[RPBE//rev-vdW-DF2] AlH3I/γ-TiAl(110) (Al-terminated) (remark: the same calculation in rev-vdW-DF2 missed its lab check; a bond is so stretched that an adsorbate may be little more than its pieces): formation energy (against Al(s), HI(g) and H2(g)) = -1.95 eV